Simulation summary

r2SCAN shifted to the HSE06 gap gives In2 Np1 O8 Sc1 (Cmmm) a computed optical absorption onset relative to Eg of 0.28 eV, a direct absorption edge (α = 10 μm⁻¹) of 3.39 eV, a direct absorption coefficient at 589 nm of 0.00 per μm and an ideal solar cell efficiency η (thickness L = 0.5 μm, direct absorption) of 10.7 %.
r2SCAN predicts that Mn3 Nb1 V2 (P4/mmm) (remark: may be wrong, to judge by measurements) has an AFM ordering temperature (TN) of 2480 K, a spin wave (SW) bandwidth WSW of 935 meV, a max. magnon speed of 110 km s⁻¹ and a slowest spin-wave velocity vsw of 86 km s⁻¹.